Simulation summary

amorphous In-Ga-Zn oxide (In:Ga:Zn = 1:4:1), O atom (bonded to 1 In, 2 Ga and 1 Zn; 3.18 Å from the defect) at an O vacancy (charge 0; the missing O was bonded to 3 Ga; nearest metals Ga at 1.4 Å, Ga at 1.7 Å, Ga at 2.0 Å, Ga at 3.3 Å and Ga at 3.7 Å) by HSE06 on r²SCAN geometries (remark: such values missed their lab check; a learned potential made the glass; includes a lasting rearrangement of the glass) => ¹⁷O quadrupole coupling constant (C_Q) -2.68 MHz